Compound & Symmetry & Case & Method & Density of states within about 0.2 eV of the Fermi energy [states/eV per atom] \\
\hline
SrGe (strontium monogermanide) & - & slab cut parallel to the (001) plane, ~10 Å thick, outermost Sr replaced by Ca & SCAN+rVV10 & 0.336 \\
Pt8PdCu2 & C2/m & (100) surface, 13.4 Å film & r²SCAN+rVV10 & 1.260 \\